First-principles data

According to HSE06, MnNaSbO$_3$ (space group P-1) has an E$_g$ (HSE06) of 3.50 eV.
At the r2SCAN level, BaRu2Ge2 (space group I4/mmm) shows a magnetization M of 0.00 μB/atom.